Computed values

A free-standing 1.78 nm thick (10-10) film of hexagonal titanium (P6_3/mmc, hexagonal) (atomic layers: 14, termination: Ti (both surfaces), as-cut outer layer spacing: 0.85 Å) was studied in PBEsol on rescaled r2SCAN geometries (remark: functionals differ widely on its moments), where its largest local magnetic moment on any atom equals 0.26 μB, its minimum atomic magnetic moment m_min (negative when opposite to the largest moment) equals -0.02 μB and its sum of local magnetic moments per 14-atom cell equals 0.84 μB.